We ran DFT-LDA on a freestanding sheet of ordered Ge0.5Sn0.5Se2 (remark: doubtful: the gap is so narrow that the bands may be inverted) and found that its effective mass of electrons is 0.40 m_e.
When Sc4InN5 in C2/m is calculated with DFT (PBE), the computed bandgap energy is 0.8 eV.
We ran DFT (PBE) on PbSi2Ge3 in C222 and found that its crystallographic density D_x is 5.289 g cm⁻³, its avg. NN distance r_NN is 2.497 Å, its length of lattice vector a is 5.842 Å, its cell length b is 17.54 Å and its unit cell dimension c is 5.896 Å.
When Pb3CdSSe3 in R3m ((0001) in-plane biaxial strain of +1%) is calculated with PET-OMAD-S (machine-learned potential), the strain energy E_s is 1.089 meV/atom and the mean in-plane stress σ_∥ (positive = tensile) is 0.657 GPa.